When a sheet of MoSSe (Imm2) (1 layer) is calculated with optB88-vdW, the E_vac − E_CBM is 4.19 eV.
We ran optB86b-vdW on the (10-11) surface of CaZn2Sb2 (P-3m1) (13.8 Å film) and found that its E_vac − E_CBM is 3.80 eV.